{"formula": "InGaZnO4 (R3m) with Ce on 11.1% of the Zn sites (1.4×10²¹ cm⁻³)", "case": "crystal with Ga and Zn in separate layers, periodic array of neutral dopants, at the undoped r2SCAN lattice, no spin-orbit coupling", "xc": "TASK on r2SCAN geometries", "remark": "not checked against measurements", "ε_F − ε_c for rigid undoped-host bands at matched electron concentration [eV]": 1.249, "rigid-band density of states at the Fermi level of the undoped host at the same electron concentration [per eV per cm³]": 2.1e+21}
{"formula": "gallium zinc oxide (amorphous, 2 Ga per 1 Zn)", "case": "Zn atom (bonded to 4 O; 2.88 Å from the defect) at interstitial H (charge -1; as a hydroxyl; nearest metals Zn at 2.3 Å, Ga at 2.4 Å, Zn at 2.9 Å, Ga at 2.9 Å and Ga at 3.1 Å)", "xc": "HSE06 on r2SCAN geometries", "remark": "such values missed their lab check; a learned potential made the glass; metals trap two of the electrons; includes a lasting rearrangement of the glass", "⁶⁷Zn quadrupolar coupling constant C_Q [MHz]": -27.1}
{"formula": "gaseous RhCp(CO)(PH3)", "case": "name: carbonyl(cyclopentadienyl)(phosphine)rhodium", "xc": "binary-encounter-Bethe (BEB) theory on G0W0 levels//ωB97X-D3(BJ)", "remark": "not checked against measurements", "total ionization cross section at an incident electron energy of 50 eV [Å²]": 26.2, "total ionization cross section at an incident electron energy of 70 eV [Å²]": 27.5, "total ionization cross section at an incident electron energy of 100 eV [Å²]": 26.6, "total ionization cross section at an incident electron energy of 200 eV [Å²]": 21.2, "total ionization cross section at an incident electron energy of 500 eV [Å²]": 12.5, "total ionization cross section at an incident electron energy of 1000 eV [Å²]": 7.57}
{"formula": "N_O defect near the interface of SiO2 with the polar faces of Al0.25Ga0.75N", "case": "1.1 Å into the amorphous SiO2 from interface 1, the metal face, (0001), of Al0.25Ga0.75N against SiO2, at a site bonded to 1 Al + 1 Si", "xc": "HSE06 hybrid DFT", "remark": "one site in one model; this method missed its lab check", "effective correlation energy U_eff at charge state +2 [eV]": 0.81, "effective correlation energy U_eff at charge state +1 [eV]": 1.04, "effective correlation energy U_eff at charge state 0 [eV]": 0.97}